Computed values

* In$_{3}$Ag$_{8}$Sr$_{3}$ (C2/m, #12), $\mathrm{Zn_{In}}$ defect (next to 6 Ag and 2 In), 1 in 6: hybrid DFT (HSE06) (remark: doubtful: it includes the strain energy of another functional's geometry) substitution energy 0.29 eV
* BiSnAuNi(11$\bar{2}$0) (P3m1, #156), 8.4 Å film: optPBE-vdW work function 4.59 eV
* Ag$_{4}$LaBa$_{3}$(110) (P4/mmm, #123), 13.9 Å film: optB88-vdW work function 1.60 eV
* CrMo$_{2}$W (P4/mmm, #123): DFT (PBEsol) shear modulus (Hill average) 120.5 GPa, Young's modulus (Hill average) 317.1 GPa, elastic constant C11 491.3 GPa, elastic constant C12 176.4 GPa, elastic constant C13 186.7 GPa, elastic constant C33 493.6 GPa